an extra Ge atom in amorphous SiBCN with 8% H, charge +2, mean over cells' lowest sites by r²SCAN (remark: this method missed its lab check; the glass is a bond-switching model; the guest binds to a flaw of the glass in some cells) => distance from Ge to its nearest atom 1.89 Å